{"compound": "GaSb", "system": "two-dimensional (2D) nanosheet", "method": "DFT (LDA)", "density of states N(E) averaged over approximately EF ± 0.2 eV [states/eV per atom]": 0.401}
{"compound": "CoTi", "space_group": "No. 221", "method": "LAK", "remark": "doubtful", "density of states N(E) averaged over approximately EF ± 0.2 eV [states/eV per atom]": 0.511, "Fermi-surface average of vF [10⁵ m/s]": 4.305, "spin polarization ratio near the Fermi energy [%]": 68.89, "largest single-site spin moment (m_max) [μB]": 1.651}
{"compound": "V4ZrN5", "space_group": "No. 166", "method": "DFT-PBE", "density of states N(E) averaged over approximately EF ± 0.2 eV [states/eV per atom]": 0.703}
{"compound": "NbW", "space_group": "No. 221", "method": "DFT-PBE", "density of states N(E) averaged over approximately EF ± 0.2 eV [states/eV per atom]": 0.611, "Fermi-surface average of vF [10⁵ m/s]": 7.888, "Voigt–Reuss–Hill shear modulus [GPa]": 80.99, "aggregate Young's modulus Y (VRH) [GPa]": 218.4, "ΔE relative to Cmmm [meV/atom]": 4.49}
{"compound": "Sr3Ca3Au2ZnHg", "space_group": "No. 38", "method": "DFT-PBE", "density of states N(E) averaged over approximately EF ± 0.2 eV [states/eV per atom]": 0.577}
{"compound": "ZnGeN2", "space_group": "No. 187", "system": "on the lattice of ZnSiN2", "method": "DFT (LDA)", "remark": "doubtful", "density of states N(E) averaged over approximately EF ± 0.2 eV [states/eV per atom]": 0.273}
{"compound": "Au4N3H3", "space_group": "C2", "system": "on the lattice of Au4N3F3", "method": "DFT-PBE", "density of states N(E) averaged over approximately EF ± 0.2 eV [states/eV per atom]": 0.485}
{"compound": "Pt3PdGeSi3", "space_group": "No. 6", "system": "+1% uniaxial strain along [100]", "method": "DFT-PBE", "density of states N(E) averaged over approximately EF ± 0.2 eV [states/eV per atom]": 0.235}
{"compound": "ε-Cu3Sn", "space_group": "No. 59", "system": "-1.5% biaxial strain in the (001) plane", "method": "DFT (LDA)", "density of states N(E) averaged over approximately EF ± 0.2 eV [states/eV per atom]": 0.255, "energy difference ΔE with respect to the unstrained lattice [meV/atom]": 3.352, "mean in-plane stress σ∥ (positive = tensile) [GPa]": -2.526}
{"compound": "ZrNi4In", "space_group": "No. 216", "method": "AM05", "density of states N(E) averaged over approximately EF ± 0.2 eV [states/eV per atom]": 0.859}
{"compound": "ordered Ta0.2Nb0.8As", "space_group": "No. 12", "method": "DFT-r2SCAN", "density of states N(E) averaged over approximately EF ± 0.2 eV [states/eV per atom]": 0.549}
{"compound": "Ta3Hf2C5", "space_group": "No. 12", "method": "PW91", "density of states N(E) averaged over approximately EF ± 0.2 eV [states/eV per atom]": 0.269}
{"compound": "NiSi", "space_group": "No. 59", "method": "DFT-r2SCAN", "density of states N(E) averaged over approximately EF ± 0.2 eV [states/eV per atom]": 0.271, "Fermi-surface average of vF [10⁵ m/s]": 6.050}
{"compound": "NbWSi4", "space_group": "C2/m", "system": "+2.25% biaxial strain in the (100) plane", "method": "DFT-PBE", "density of states N(E) averaged over approximately EF ± 0.2 eV [states/eV per atom]": 0.271, "energy difference ΔE with respect to the unstrained lattice [meV/atom]": 17.62, "mean in-plane stress σ∥ (positive = tensile) [GPa]": 8.682}
{"compound": "rock-salt GeC", "space_group": "Fm-3m", "method": "PBEsol+D3(BJ)", "density of states N(E) averaged over approximately EF ± 0.2 eV [states/eV per atom]": 0.406, "Fermi-surface average of vF [10⁵ m/s]": 6.956, "ΔE relative to P63/mmc [meV/atom]": 106.4}
{"compound": "TaNbB2", "space_group": "Amm2", "system": "+2.25% shear strain between [001] and [100]", "method": "DFT-PBE", "density of states N(E) averaged over approximately EF ± 0.2 eV [states/eV per atom]": 0.220, "Fermi-surface average of vF [10⁵ m/s]": 6.077}
{"compound": "YPdC2", "space_group": "No. 38", "method": "DFT-PBE", "density of states N(E) averaged over approximately EF ± 0.2 eV [states/eV per atom]": 0.339, "Fermi-surface average of vF [10⁵ m/s]": 3.493}
{"compound": "TaWSe4", "space_group": "No. 187", "method": "DFT-PBEsol", "density of states N(E) averaged over approximately EF ± 0.2 eV [states/eV per atom]": 0.428}
{"compound": "YNbSe2Te2", "space_group": "No. 187", "method": "DFT (LDA)", "density of states N(E) averaged over approximately EF ± 0.2 eV [states/eV per atom]": 0.972}
{"compound": "GaIn2N2As", "space_group": "No. 156", "method": "DFT (LDA)", "density of states N(E) averaged over approximately EF ± 0.2 eV [states/eV per atom]": 0.091}
{"compound": "Ti2Nb5", "space_group": "No. 12", "system": "+2% biaxial strain in the (001) plane", "method": "DFT-PBE", "density of states N(E) averaged over approximately EF ± 0.2 eV [states/eV per atom]": 1.639, "energy difference ΔE with respect to the unstrained lattice [meV/atom]": 7.942, "mean in-plane stress σ∥ (positive = tensile) [GPa]": 3.429}
{"compound": "Hf2VCN2", "space_group": "Imm2", "method": "DFT-PBEsol", "remark": "not the ground state; doubtful", "density of states N(E) averaged over approximately EF ± 0.2 eV [states/eV per atom]": 0.476}
{"compound": "Li3In", "space_group": "Fm-3m", "system": "on the lattice of Li3Cd", "method": "DFT (LDA)", "density of states N(E) averaged over approximately EF ± 0.2 eV [states/eV per atom]": 0.369, "Fermi-surface average of vF [10⁵ m/s]": 8.832, "Voigt–Reuss–Hill shear modulus [GPa]": 21.78, "aggregate Young's modulus Y (VRH) [GPa]": 54.51, "single-crystal elastic constant C11 [GPa]": 49.73, "single-crystal elastic constant C12 [GPa]": 29.96}
{"compound": "Lu4IrAuAg2", "space_group": "R-3m", "system": "-3.6% uniaxial strain along [0001]", "method": "revPBE", "density of states N(E) averaged over approximately EF ± 0.2 eV [states/eV per atom]": 0.587, "energy difference ΔE with respect to the unstrained lattice [meV/atom]": 12.76, "σ_uniaxial (tensile > 0) [GPa]": -5.637}